We ran HSE06 on the H interstitial in Ra2 Se3 Sr1 (P-3m1, no. 164) and found that its (+/−) CTL above the VBM is 1.70 eV and its (+/−) CTL below the CBM is 1.26 eV.